Within r²SCAN+rVV10, the reaction Ru(tmm)(CO)3 → Ru(tmm)(CO)2* + CO* (Ru(tmm)(CO)3 = tricarbonyl(trimethylenemethane)ruthenium) at a full inhibitor layer of methanethiol (bound by MeSH → CH3S* + ½ H2; 6.3 per nm²), less one molecule per cell, on pristine Ru(0001) (supercell area of 1.57 nm²) (remark: not checked against measurements; a spectator ligand has slipped on or left its metal; the inhibitors move aside, over an unknown barrier) is found to have a ΔE, separated reactants → adsorbed products of -1.79 eV.
Within optB88-vdW//rev-vdW-DF2, scission of surface-bound CCHCHCC into surface-bound CHCHCC and a carbon adatom on Mo(111) (remark: not checked against measurements) is found to have a surface reaction energy ΔE, each adsorbate in its own cell of 0.16 eV.